DFT results

r²SCAN run on LaPd2Zn10 (space group Fmmm) finished: V/N = 16.1 Å³/atom
r²SCAN run on ZrNiPdAl (space group P-3m1, trigonal) finished: average Bader volume of Zr = 13.9 Å3, average Bader volume of Ni = 18.3 Å3, average Bader volume of Pd = 22.6 Å3, average Bader volume of Al = 8.4 Å3
r²SCAN run on Mg3CrAu12 (space group P4/mmm, tetragonal) finished: DOS at the Fermi level (SOC included) = 0.33 per eV per atom
r2SCAN+rVV10 run on C18H18N4NiO6 (space group P-1, triclinic) finished: nearest-neighbour bond length d(H–O) = 0.97 angstrom, nearest-neighbour bond length d(N–H) = 1.02 angstrom, nearest-neighbour bond length d(H–C) = 1.08 angstrom, nearest-neighbour bond length d(C–O) = 1.26 angstrom, nearest-neighbour bond length d(N–C) = 1.32 angstrom, nearest-neighbour bond length d(Ni–O) = 2.04 angstrom